Calculated properties

* hydroxylated bixbyite In2O3(111), with 3.4 bridging OH per nm², surface In atom (bonded to 5 O, and to O of the adsorbate; 1.7 Å below the adsorbate-free surface's top heavy atom; one of 2 alike) beside the adsorbed product of the step O-H* + MoO2Cl2 → O-MoO2Cl* + HCl, coverage 0.56 per nm²: r²SCAN ΔSCF on r²SCAN+rVV10 geometries (remark: its lab check passed, but had no case like this; the product may have lower forms) In 3d5/2 binding energy shift relative to the substrate peak 0.33 eV, initial-state In 3d5/2 chemical shift referenced to the substrate signal 0.28 eV, core-hole screening contribution to the In 3d5/2 BE shift relative to the substrate signal 0.05 eV
* gaseous (3-dimethylaminopropyl)dimethylindium (InMe2(dmp)), In atom (bonded to 3 C and N), molecule in isolation: RPBE ΔSCF on r²SCAN+rVV10 geometries (remark: its lab check passed, but lacked some of these elements) In 3d5/2 chemical shift with respect to In bonded to 3 C in trimethylindium (TMI) vapor -1.32 eV
* Si-terminated bare CoSi2(111) surface (outermost trilayer Si-Co-Si), In atom (in Cl2In; bonded to 2 Cl, and to Co and 2 Si of the surface) of reacted InCl3 (split into Cl2In (on Co and Si) and Cl (on Co and Si)), adsorbed at a surface density of 0.91 × 10¹⁴ per cm²: RPBE ΔSCF on r²SCAN+rVV10 geometries (remark: not checked against measurements; other products may be lower) XPS chemical shift of In 3d5/2 vs. In bonded to 3 Cl in InCl3(g) (adsorbate-free surface work function added) -3.44 eV
* gaseous tris(dimethylamido)indium (In(NMe2)3), In atom (bonded to 3 N), isolated molecule: HSE06 ΔSCF on r²SCAN+rVV10 geometries (remark: its lab check passed, but lacked some of these elements) In 3d5/2 chemical shift with respect to In bonded to 3 C in trimethylindium (TMI) vapor -0.28 eV
* bare a-InGaZnO4, surface In atom (bonded to 4 O; 1.1 Å below the surface's top heavy atom): r²SCAN ΔSCF on r²SCAN+rVV10 geometries (remark: its lab check passed, but had no case like this; one small patch, and a learned potential made the glass) In 3d5/2 binding energy shift relative to the substrate peak -0.16 eV, initial-state In 3d5/2 chemical shift referenced to the substrate signal -0.35 eV, core-hole screening contribution to the In 3d5/2 BE shift relative to the substrate signal 0.19 eV
* clean (110)-oriented InP surface, surface In atom (bonded to 3 P, and to O of the adsorbate; 2.3 Å below the adsorbate-free surface's top heavy atom; one of 2 alike) beside reacted O3 (split into 3 × O (on In and P)), adsorbed at a surface density of 0.68 × 10¹⁴ per cm²: PBEsol ΔSCF on r²SCAN+rVV10 geometries (remark: its lab check passed, but had no case like this; other products may be lower) In 3d5/2 binding energy shift relative to the substrate peak 0.05 eV
* (0001)-oriented β-Si3N4 with surface concentrations of 6.0 × 10¹⁴ NH2/cm² and 6.0 × 10¹⁴ NH/cm², In atom (bonded to 3 C, and to N of the surface) of intact adsorbed InMe3, adsorbed at a surface density of 0.67 × 10¹⁴ per cm²: r²SCAN ΔSCF on r²SCAN+rVV10 geometries (remark: not checked against measurements) In 3d5/2 chemical shift with respect to In bonded to 3 C in trimethylindium (TMI) vapor -2.84 eV, initial-state part of the In 3d5/2 shift (relative to In bonded to 3 C in gaseous InMe3) -1.72 eV, final-state (screening) part of the In 3d5/2 shift (relative to In bonded to 3 C in gaseous InMe3) -1.12 eV
* H–Si(100)(2×1) with one Si–H bond per dimer atom, In atom (in C2H6In; bonded to 2 C, and to Si of the surface) of the adsorbed product of the step Si-H* + InMe3 → Si-InMe2* + CH4, adsorbed at a surface density of 0.85 × 10¹⁴ per cm²: r²SCAN ΔSCF on r²SCAN+rVV10 geometries (remark: not checked against measurements; the product may have lower forms) In 3d5/2 chemical shift with respect to In bonded to 3 C in trimethylindium (TMI) vapor -1.22 eV, initial-state part of the In 3d5/2 shift (relative to In bonded to 3 C in gaseous InMe3) 0.78 eV, final-state (screening) part of the In 3d5/2 shift (relative to In bonded to 3 C in gaseous InMe3) -2.00 eV
* gaseous triethylindium (InEt3), In atom (bonded to 3 C), molecule in isolation: PBEsol ΔSCF on r²SCAN+rVV10 geometries (remark: its lab check passed, but lacked some of these elements) In 3d5/2 chemical shift with respect to In bonded to 3 C in trimethylindium (TMI) vapor -0.38 eV
* amorphous SiO2 with a surface OH density of 4.1 nm⁻², In atom (in CH3In; bonded to C, and to 2 O of the surface) of the adsorbed product of the step O-H* + O-InMe2* → (O)2InMe* + CH4 (earlier: InMe3 binds at O-H and loses Me as CH4), adsorbed at a surface density of 0.69 × 10¹⁴ per cm²: PBEsol ΔSCF on r²SCAN+rVV10 geometries (remark: not checked against measurements; one small patch, and a learned potential made the glass; the surface is metastable, as it has a lower form; the product may have lower forms) In 3d5/2 chemical shift with respect to In bonded to 3 C in trimethylindium (TMI) vapor 1.18 eV
* clean (110)-oriented In0.5Ga0.5As surface, surface In atom (bonded to 3 As; 0.7 Å below the surface's top heavy atom; one of 3 alike): r²SCAN ΔSCF on r²SCAN+rVV10 geometries (remark: its lab check passed, but had no case like this; the alloy is an ordered stand-in) In 3d5/2 binding energy shift relative to the substrate peak 0.33 eV, initial-state In 3d5/2 chemical shift referenced to the substrate signal 0.23 eV, core-hole screening contribution to the In 3d5/2 BE shift relative to the substrate signal 0.10 eV
* hydroxylated α-Al2O3(0001), with 15.3 bridging OH per nm², In atom (bonded to 3 Cl, and to 2 O of the surface) of intact adsorbed InCl3, coverage 0.73 per nm²: r²SCAN ΔSCF on r²SCAN+rVV10 geometries (remark: not checked against measurements) In 3d5/2 binding energy shift relative to In bonded to 3 Cl in gas-phase InCl3 -3.93 eV, initial-state component of the In 3d5/2 binding energy shift with respect to In coordinated by 3 Cl atoms in gaseous InCl3 -2.89 eV, final-state term of ΔBE(In 3d5/2) vs. gas-phase InCl3 (reference In bonded to 3 Cl) -1.04 eV
* pristine ruthenium (0001) substrate, In atom (in ClIn; bonded to Cl, and to 3 Ru of the surface) of reacted InCl3 (split into ClIn (on Ru) and 2 × Cl (on Ru)), adsorbed at a surface density of 0.99 × 10¹⁴ per cm²: r²SCAN ΔSCF on r²SCAN+rVV10 geometries (remark: not checked against measurements; other products may be lower) XPS chemical shift of In 3d5/2 vs. In bonded to 3 Cl in InCl3(g) (adsorbate-free surface work function added) -4.33 eV, initial-state In 3d5/2 CLS vs In bonded to 3 Cl in InCl3(g), after adding Φ of the adsorbate-free surface -1.08 eV, screening contribution ΔE_scr to the In 3d5/2 XPS shift from In with 3 Cl nearest neighbours in InCl3 vapour, after adding the surface's pre-adsorption work function -3.25 eV
* H/Si0.5Ge0.5(100)-(2×1) with two H per dimer, one on each atom, In atom (in CH3In; bonded to C, and to 2 Ge of the surface) of reacted InMe3 (split into CH3In (on Ge) and 2 × CH3 (on Si)), adsorbed at a surface density of 0.82 × 10¹⁴ per cm²: HSE06 ΔSCF on r²SCAN+rVV10 geometries (remark: not checked against measurements; one random arrangement of the alloy; other products may be lower) In 3d5/2 chemical shift with respect to In bonded to 3 C in trimethylindium (TMI) vapor -1.17 eV
* gaseous indium tribromide (InBr3), In atom (bonded to 3 Br), isolated molecule: RPBE ΔSCF on r²SCAN+rVV10 geometries (remark: its lab check passed, but lacked some of these elements) In 3d5/2 chemical shift with respect to In bonded to 3 C in trimethylindium (TMI) vapor 2.26 eV
* clean (10-10)-oriented AlN surface, In atom (bonded to 3 C, and to 2 N and Al of the surface) of intact adsorbed InMe3, adsorbed at a surface density of 1.08 × 10¹⁴ per cm²: r²SCAN ΔSCF on r²SCAN+rVV10 geometries (remark: not checked against measurements; partly dissociated, with a bond stretched by over 18%; at best metastable, as a reacted form is lower) In 3d5/2 chemical shift with respect to In bonded to 3 C in trimethylindium (TMI) vapor -0.47 eV, initial-state part of the In 3d5/2 shift (relative to In bonded to 3 C in gaseous InMe3) 1.07 eV, final-state (screening) part of the In 3d5/2 shift (relative to In bonded to 3 C in gaseous InMe3) -1.54 eV
* bare Cu(111), In atom (in CH3In; bonded to C, and to 3 Cu of the surface) of reacted InMe3 (split into CH3In (on Cu) and 2 × CH3 (on Cu)), coverage 1.14 per nm²: PBEsol ΔSCF on r²SCAN+rVV10 geometries (remark: not checked against measurements; other products may be lower) core-level In 3d5/2 binding-energy shift (relative to In bonded to 3 C in gaseous InMe3, after adding the adsorbate-free surface's work function) -1.46 eV
* hydroxyl-terminated wurtzite ZnO(0001) with bridging OH at a surface density of 5.6 nm⁻², In atom (in CH4InO; bonded to O and C, and to 2 O of the surface) of the adsorbed product of the step O-InMe2* + H2O → O-InMe(OH)* + CH4 (earlier: InMe3 binds at O-H and loses Me as CH4), adsorbed at a surface density of 0.92 × 10¹⁴ per cm²: HSE06 ΔSCF on r²SCAN+rVV10 geometries (remark: not checked against measurements; the slab has an unscreened polarization field; the product may have lower forms) In 3d5/2 chemical shift with respect to In bonded to 3 C in trimethylindium (TMI) vapor -2.61 eV
* pristine aluminum (111) substrate, In atom (in C2H6In; bonded to 2 C, and to 2 Al of the surface) of reacted InMe3 (split into C2H6In (on Al) and CH3 (on Al)), adsorbed at a surface density of 0.91 × 10¹⁴ per cm²: r²SCAN ΔSCF on r²SCAN+rVV10 geometries (remark: not checked against measurements; other products may be lower) core-level In 3d5/2 binding-energy shift (relative to In bonded to 3 C in gaseous InMe3, after adding the adsorbate-free surface's work function) -2.63 eV, initial-state part of the In 3d5/2 shift (relative to In bonded to 3 C in gaseous InMe3, after adding the adsorbate-free surface's work function) 0.46 eV, final-state (screening) part of the In 3d5/2 shift (relative to In bonded to 3 C in gaseous InMe3, after adding the adsorbate-free surface's work function) -3.09 eV
* Ir(111), with a quarter layer of O in fcc hollows (2×2), In atom (in CH3In; bonded to C, and to 3 Ir of the surface) of reacted InMe3 (split into CH3In (on Ir) and 2 × CH3 (on Ir)), coverage 0.98 per nm²: r²SCAN ΔSCF on r²SCAN+rVV10 geometries (remark: not checked against measurements; other products may be lower) core-level In 3d5/2 binding-energy shift (relative to In bonded to 3 C in gaseous InMe3, after adding the adsorbate-free surface's work function) -0.62 eV, initial-state part of the In 3d5/2 shift (relative to In bonded to 3 C in gaseous InMe3, after adding the adsorbate-free surface's work function) 2.31 eV, final-state (screening) part of the In 3d5/2 shift (relative to In bonded to 3 C in gaseous InMe3, after adding the adsorbate-free surface's work function) -2.93 eV
* bare NiSi(010), in the setting Pnma, whose b is the shortest axis, In atom (in CH3In; bonded to C, and to 2 Ni and 2 Si of the surface) of reacted InMe3 (split into CH3In (on Ni and Si) and 2 × CH3 (on Si)), coverage 0.89 per nm²: PBEsol ΔSCF on r²SCAN+rVV10 geometries (remark: not checked against measurements; the thin slab distorts; the surface is metastable, as it has a lower form; other products may be lower) core-level In 3d5/2 binding-energy shift (relative to In bonded to 3 C in gaseous InMe3, after adding the adsorbate-free surface's work function) -1.90 eV
* bare W(110), In atom (in CH3In; bonded to C, and to 4 W of the surface) of reacted InMe3 (split into CH3In (on W) and 2 × CH3 (on W)), coverage 0.88 per nm²: RPBE ΔSCF on r²SCAN+rVV10 geometries (remark: not checked against measurements; other products may be lower) core-level In 3d5/2 binding-energy shift (relative to In bonded to 3 C in gaseous InMe3, after adding the adsorbate-free surface's work function) -2.20 eV